PBE+D3(BJ) run on In2Al3GaSe4S2, freestanding sheet (remark: doubtful: it includes the strain energy of another functional's geometry) finished: energy of mixing from InGa2Se2S and InAl2Se2S as such sheets = -4.502 meV/atom